Simulation summary

WCu2Zn in #123 was studied in HSE06, where its average DOS within approximately ±0.2 eV of the Fermi level equals 0.308 states/eV per atom, its Voigt–Reuss–Hill shear modulus equals 75.16 GPa, its Young's modulus (Voigt–Reuss–Hill average) equals 195.9 GPa, its elastic stiffness coefficient c11 equals 324.6 GPa, its elastic stiffness coefficient c12 equals 86.44 GPa and its elastic stiffness coefficient c13 equals 126.1 GPa.

Within HSE06, Ni5IrGe3 in #38 is found to have an average DOS within approximately ±0.2 eV of the Fermi level of 0.195 states/eV per atom.

Ba3La6Fe2Co in #162 was studied in HSE06, where its ΔE_f equals 0.40 eV atom⁻¹.

Within r2SCAN, Y8C2BiPb3 in Amm2 is found to have a unit cell dimension a of 6.823 Å, a b-axis lattice constant of 6.822 Å, a c of 16.00 Å, a crystal density of 6.984 g/cc, a mean nearest-neighbor separation of 2.665 Å and a minimum first-shell coordination distance d_min of Bi of 3.212 Å.

Hf5Bi4 in I4/m was studied in PBEsol, where its ΔE_f equals -0.20 eV atom⁻¹.

ordered In0.125Ga0.875Te0.375Se0.625 in #156 (ε_biax = -1.5% in the (0001) plane) was studied in r2SCAN+D3(BJ), where its cell volume per atom equals 26.6 Å3/atom.

Within HSE06, K2Zr2O5 in #12 is found to have a calculated minimum direct band gap of 5.272 eV and a median optical transition energy of 10.02 eV.

Mg6MnAs2 in P-62m (-0.75% uniaxial strain along [0001]) was studied in PET-OMat-S (machine-learned potential), where its cell volume per atom equals 19.6 Å3/atom.